Computed values

compound & symmetry & system & method & distance between the film's outermost nuclei other than H [Å] & shortest distance between two atoms other than H [Å] \\
\hline
alpha-Sn & Fd-3m & (001) surface, 9.8 Å film, hydrogen-capped & DFT-PBEsol & 8.040 & 2.806 \\
ordered Sn0.25Ge0.75 (100) & Pmn2_1, #31 & hydrogen-terminated film, 4.2 Å thick & DFT-PBE & 2.132 & 2.455 \\